Computed values

crystal	case	functional	remark	result
(101) face of alpha-cristobalite SiO2 carrying 4.9 hydroxyls per square nanometre as single silanols	C atom (in C2H7HfO2S; bonded to 3 H and O; one of 2 alike) of the adsorbed product of the step O-Hf(OMe)3* + H2S → O-Hf(OMe)2(SH)* + MeOH (earlier: Hf(OMe)4 monomer binds at O-H and loses OMe as MeOH), adsorbed at a surface density of 0.61 × 10¹⁴ per cm²	HSE06 ΔSCF on r2SCAN+rVV10 geometries	not checked against measurements; the product may have lower forms	core-level C 1s binding-energy shift (relative to C bonded to 3 H and O in gaseous Hf(OMe)4) -0.13 eV
clean Ru(0001)	C atom (bonded to H and 2 C; one of 2 alike) of intact adsorbed Mo(C6H6)2, adsorbed at a surface density of 0.99 × 10¹⁴ per cm²	RPBE ΔSCF on r2SCAN+rVV10 geometries	not checked against measurements; partly dissociated, with a bond stretched by over 18%; at best metastable, as a reacted form is lower	core-level C 1s binding-energy shift (relative to C bonded to H, 2 C and Mo in gaseous Mo(C6H6)2, after adding the adsorbate-free surface's work function) -0.73 eV